Computed values

Within HSE06, Ba3MgRu2O9(10-10) (space group P63/mmc) (a half-occupied layer of Ba2Mg2 termination above O, from the bulk band edges) is found to have an electron affinity of 1.96 eV.
Within r2SCAN, the (013) surface of Ag2MgInF7 (space group Imma) (ending in 2 F over F, from the bulk band edges) is found to have an electron affinity of 4.76 eV.
Within r²SCAN+rVV10, Ti2Se9(01-1) (space group P-1) (3 Se termination above Se, from the bulk band edges) is found to have an electron affinity of 4.73 eV.
wurtzstannite Cu2MnGeS4(010) (2 S termination above 2 Cu, from the bulk band edges) was studied in r2SCAN, where its electron affinity equals 4.13 eV.
Within r²SCAN+U, the (001) surface of CoSO4 (space group Cmcm) (ending in half a plane of Co over O, from the bulk band edges) is found to have an electron affinity of 2.82 eV.
Within r2SCAN, Ba2Mn2OSe2F2(103) (space group I4/mmm) (a half-occupied layer of MnO termination above Se, from the bulk band edges) is found to have an electron affinity of 2.30 eV.
Al4SiC4(10-10) (space group P63mc) (Al3C2 termination above Al2Si2C4, from the bulk band edges) was studied in r2SCAN, where its electron affinity equals 3.09 eV.
The (201) surface of GdTa3O9 (space group C2/m) (ending in Gd over 2 O, from the bulk band edges) was studied in HSE06, where its electron affinity equals 3.12 eV.